DFT results

formula	space group	system	functional	surface formation energy [J/m²]
mercury sulfide (HgS₂)	C2/c	(110) face	DFT (r2SCAN)	0.13